Computed values

Crystal	Case	Functional	Remark	Photoluminescence linewidth at 0 K for recombination of a conduction-band electron with the defect in charge state +3 [eV]	Luminescence band width at 0 K for capture of a hole by the defect with charge +2 [eV]
4H-SiC	P_C-v_C pair, on the quasi-cubic site of C and the quasi-cubic site of C, net spin 0 μB at charge +3 and 1 μB at charge +2	HISS	the pair isn't bound at some charges; such values missed their lab check	0.38	0.43